Ti3Po2O10 in P-1 was studied in HSE06, where its energy of formation equals -2.25 eV per atom.

K₂IrTaO₆ in Fm3̄m was studied in r2SCAN, where its computed band gap equals 0.00 eV.

TiAuAl in I4mm was studied in r2SCAN, where its shear modulus equals 62 GPa and its Young's modulus equals 163 GPa.

RhTe in P4/nmm was studied in vdW-DF-cx, where its density equals 8.45 g/cm³, its energy above competing phases equals 115 meV/atom and its states at Fermi level equals 0.86 per eV per atom.

HfV₃O₈ in Pc was studied in r2SCAN+U, where its volume equals 10.1 Å³ per atom.

Within r2SCAN+rVV10, CuScSe2 in P-3m1 is found to have a net moment of 0.00 μB per atom.

Within a learned potential, quasi-harmonic to first order, on a structure that the potential relaxed and DFT didn't, LaPd3 in Pm-3m is found to have a thermal expansion along c at 300 K by a learned potential of 13.1 10⁻⁶/K.

Within r2SCAN, MoON in I4₁md is found to have a net moment of 0.00 μB per atom.

Ba4Pt3Ge12Si4P4 in P-43n was studied in r2SCAN+rVV10, where its energy of formation equals -0.46 eV per atom.

Lu₂HfO₅ in Cmcm was studied in PBE0 (remark: without LO-TO splitting), where its top optical phonon equals 734 cm⁻¹.

The (112̄3) facet of Mo₂GeSi in P6̄m2 was studied in r2SCAN, where its surface energy equals 2.20 J/m².

The (101̄4) facet of Na₆LaSb₃ in R3̄m was studied in r2SCAN, where its surface energy equals 0.40 J/m².

ScZrN₂ in R3̄m was studied in r2SCAN, where its volume equals 11.7 Å³ per atom.

Within r2SCAN+U, CuBe₂CrO₄ in P3̄m1 is found to have a volume of 8.7 Å³ per atom.

CsScSnS₄ in P1̄ was studied in HSEsol, where its volume equals 28.2 Å³ per atom.

Within r2SCAN+rVV10, SnSiF6 in R-3m is found to have a computed band gap of 5.52 eV.

TiNbVO6 in P21 was studied in HSE06, where its computed least direct gap equals 2.27 eV.

Cs₄Hg₃Zn₃Sn₂Se₁₂ in C2/c (temperature: 300) was studied in Boltzmann equation in PET-MAD, on a structure that the potential relaxed and DFT didn't, where its mean lattice thermal conductivity at 300 K by the Boltzmann equation in a learned potential equals 0.38 W/(m K), its lattice thermal conductivity in its best direction at 300 K by the Boltzmann equation in a learned potential equals 0.44 W/(m K), its lattice thermal conductivity in its worst direction at 300 K by the Boltzmann equation in a learned potential equals 0.28 W/(m K), its ratio of the best direction's lattice thermal conductivity to the worst's at 300 K by the Boltzmann equation in a learned potential equals 1.60, its mean lattice thermal conductivity with one isotope of each element at 300 K by the Boltzmann equation in a learned potential equals 0.38 W/(m K) and its mean width of the phonons, as a share of their frequency, at 300 K by the Boltzmann equation in a learned potential equals 5.10 %.

KNaSi₂ in I4₁/acd was studied in r2SCAN, where its energy of formation equals -0.07 eV per atom.

Within r2SCAN, CsMgZnBiSe in C2221 is found to have a volume of 32.0 Å³ per atom.

Within r2SCAN, the (100) facet of CaSiN₂ in Pna2₁ is found to have a surface energy of 1.30 J/m².

Cs₆MgTl₆Sn₆ in R3̄ was studied in r2SCAN, where its density equals 5.78 g/cm³, its energy above competing phases equals 29 meV/atom and its cohesive energy equals 2.25 eV/atom.

calcite-type GaBO₃ was studied in r2SCAN+rVV10, where its net moment equals 0.00 μB per atom.

Lu₂TeS₂ in Immm (gap: HSE06, wavelength: 589, thickness: 500) was studied in r2SCAN with spin-orbit coupling, by independent particles and with the shift to HSE06's gap, at long wavelengths, where its long-wave refractive index by independent particles with spin-orbit coupling equals 2.56 and its long-wave birefringence by independent particles with spin-orbit coupling equals 0.274.

FeTe in I-4m2 was studied in r2SCAN, where its energy of formation equals 0.05 eV per atom.

The (11-20) surface of NiPtPb2 in P-3m1 (no spin) was studied in r2SCAN, where its work function equals 4.32 eV.

Within r2SCAN, Sr3Al2Si3O12 in Ia-3d is found to have a computed band gap of 5.24 eV.

2H-LiTaSe2 in P63/mmc was studied in r2SCAN+rVV10, where its mean linear thermal expansion at 300 K in the full quasi-harmonic approximation by r2SCAN equals 14.1 10⁻⁶/K, its share of the positive part of the expansion at 300 K that modes with a negative Grüneisen parameter cancel, by r2SCAN equals 0.00 %, its lowest thermal expansion in any direction at 300 K by r2SCAN equals 8.2 10⁻⁶/K and its highest thermal expansion in any direction at 300 K by r2SCAN equals 22.8 10⁻⁶/K.

Within r2SCAN+rVV10, the (0001) facet of Si₂Te₃ in P3̄1m is found to have a surface energy of 0.16 J/m².

Within isotropic Eliashberg theory in r2SCAN, HfZrN₂ in P6₃/mmc is found to have a superconducting temperature by isotropic Eliashberg theory of 0.0 K.

Pb4AsSe3 in Pm-3m was studied in r2SCAN+rVV10, where its largest atomic moment equals 0.23 μB, its magnetisation equals 0.02 T and its size of the spin polarisation at Fermi level equals 6 %.

Within r2SCAN+U, KFe(SeO₃)₂ in R3̄ is found to have a density of 3.76 g/cm³ and an energy above competing phases of 35 meV/atom.